amorphous gallium-zinc oxide (1:2 Ga:Zn), O atom (bonded to 2 Ga and 2 Zn; 2.86 Å from the defect) at an O vacancy holding two H (charge 0; as two H on metals; the missing O was bonded to 2 Ga and 1 Zn; nearest metals Zn at 1.7 Å, Ga at 2.3 Å, Ga at 2.3 Å, Zn at 3.4 Å and Ga at 3.4 Å) by r2SCAN (remark: not checked against measurements; a learned potential made the glass; with the core hole its sign may differ) -> initial-state O 1s core-level binding energy shift relative to the O average in the defect-free film 0.13 eV, initial-state oxygen 1s core-electron binding energy minus that of the same atom without the defect 0.06 eV
amorphous indium-zinc oxide (1:2 In:Zn), O atom (bonded to 2 In and 2 Zn; 3.38 Å from the defect) at an O vacancy holding one H (charge +1; as H on metal; the missing O was bonded to 3 Zn; nearest metals Zn at 1.7 Å, Zn at 1.8 Å, Zn at 2.7 Å, Zn at 2.9 Å and Zn at 3.2 Å) by r2SCAN (remark: not checked against measurements; a learned potential made the glass; without the cell's charged background, about 0.2 eV higher per unit of positive charge; with the core hole its sign may differ) -> initial-state O 1s core-level binding energy shift relative to the O average in the defect-free film 0.35 eV, initial-state oxygen 1s core-electron binding energy minus that of the same atom without the defect 0.01 eV
amorphous indium-zinc oxide (5:1 In:Zn), O atom (bonded to 1 In and 2 Zn; 2.69 Å from the defect) at interstitial H (charge -1; as H on metal; nearest metals Zn at 1.7 Å, In at 2.2 Å, In at 2.4 Å, Zn at 3.1 Å and In at 3.1 Å) by r2SCAN (remark: not checked against measurements; a learned potential made the glass; usually not the lowest form at this charge; includes a lasting rearrangement of the glass; without the cell's charged background, about 0.2 eV higher per unit of positive charge; with the core hole its sign may differ) -> initial-state O 1s core-level binding energy shift relative to the O average in the defect-free film -0.51 eV, initial-state oxygen 1s core-electron binding energy minus that of the same atom without the defect -0.09 eV
amorphous gallium-zinc oxide (1:1 Ga:Zn), O atom (bonded to 1 Ga and 3 Zn; to 1 Ga and 2 Zn without the defect; 3.02 Å from the defect) at interstitial H (charge -1; as H on metal; nearest metals Zn at 1.7 Å, Zn at 1.7 Å, Zn at 2.8 Å, Zn at 3.1 Å and Ga at 3.2 Å) by r2SCAN (remark: not checked against measurements; a learned potential made the glass; usually not the lowest form at this charge; without the cell's charged background, about 0.2 eV higher per unit of positive charge; with the core hole its sign may differ) -> initial-state O 1s core-level binding energy shift relative to the O average in the defect-free film -0.01 eV, initial-state oxygen 1s core-electron binding energy minus that of the same atom without the defect -0.07 eV